Computed values

Q: What does r2SCAN ΔSCF on r2SCAN+rVV10 geometries give for an N atom (in C6H18N3Sn; bonded to 2 C and Sn, and to Hf of the surface; one of 2 alike) of the adsorbed product of the step O-H* + Sn(NMe2)4 → O-Sn(NMe2)3* + HNMe2 on hydroxylated monoclinic HfO2(-111), with 2.3 terminal OH and 2.3 bridging OH per nm² (coverage 0.76 per nm²) (remark: its lab check passed, but had no case like this; the product may have lower forms)?
A: The N 1s core ionization energy (relative to the vacuum level of the surface with no adsorbate, calibrated using one experimental peak) is 403.43 eV.